{"compound": "nitrogen substituting for oxygen in amorphous indium gallium zinc oxide (In:Ga:Zn = 2:1:2)", "system": "at an O site originally bonded to Ga at 1.90 Å, In at 2.04 Å, In at 2.11 Å", "method": "DD-PBE0", "remark": "a learned potential made the glass; not checked against measurements, and a related check on crystals missed; a single hole may be bound too weakly; one site in one model", "effective U of the defect [eV]": -0.54}
{"compound": "interstitial O in amorphous In-Ga-Zn-O with an In:Ga:Zn atomic ratio of 2:1:3", "system": "at a site where it rests at charge 0 as a peroxide ion, with O bonded to In at 2.09 Å, In at 2.19 Å, and O bonded to In at 2.20 Å, Zn at 2.24 Å", "method": "DD-PBE0", "remark": "a learned potential made the glass; not checked against measurements, and a related check on crystals missed; a single hole may be bound too weakly; one site in one model", "effective U of the defect [eV]": -0.30}
{"compound": "O interstitial near the amorphous Al2O3/amorphous InGa3Zn2O8 interface", "system": "1.6 Å into the amorphous InGa3Zn2O8 from interface 2, bonded to 1 O at charge +2, bonded to 2 Ga + 1 Zn at charge -2", "method": "HISS", "remark": "one site in one model; includes a wider rearrangement of the stack; not converged with the cell's size; the same calculation in HSE06 missed its lab check", "U_eff = E(q+1) + E(q−1) − 2E(q) at q = +1 [eV]": 0.41}
{"compound": "an interstitial O2 molecule in amorphous In-Zn oxide (In:Zn = 1:2)", "system": "at a site beside a void where it rests at charge 0 as a triplet O2 molecule, with O bonded to no metal, and O bonded to no metal", "method": "HSE06 (relaxed in HSE06)", "remark": "a learned potential made the glass; not checked against measurements, and a related check on crystals missed; one site in one model", "effective U of the defect [eV]": -0.15}